gas-phase reaction SiCl3(CH2CH2CH3) + SiH3OH → SiCl2(OSiH3)(CH2CH2CH3) + HCl, second reactant: a molecular model of a lone silanol, in its smallest model; surface modeled: silica by transition-state theory with Eckart tunneling on ωB97M-V//ωB97X-D3(BJ) (remark: not checked against measurements; part of the path wasn't followed, so the barrier may be higher) → log₁₀ of the rate coefficient in cm³ molecule⁻¹ s⁻¹ at 100 °C in the high-pressure limit -24.3, log₁₀ of the rate coefficient in cm³ molecule⁻¹ s⁻¹ at 200 °C in the high-pressure limit -22.4, log₁₀ of the rate coefficient in cm³ molecule⁻¹ s⁻¹ at 300 °C in the high-pressure limit -21.2, log₁₀ of the rate coefficient in cm³ molecule⁻¹ s⁻¹ at 400 °C in the high-pressure limit -20.3
bare copper(111) versus amorphous SiO2, OH coverage 4.1 nm⁻², initial uptake of (cyclopentadienyl)tris(dimethylamido)hafnium after the inhibitor diethyl sulfide (100 Pa; a full layer wherever it stays), at 10 Pa precursor by transition-state theory on r²SCAN+rVV10 (no better than guessing on published processes) (remark: this method missed its lab check on sticking probabilities; first steps on ideal surfaces, not a film's selectivity; one patch of a glass that a learned potential made; the slab has a lower form; this approach missed its lab check on selectivity; uptake on Cu(111) is rough) → log10 of the uptake rate ratio of Cu(111) to SiO2 at 150 °C 0.0, log10 of the uptake rate ratio of Cu(111) to SiO2 at 250 °C -12.5, log10 of the uptake rate ratio of Cu(111) to SiO2 at 350 °C -0.8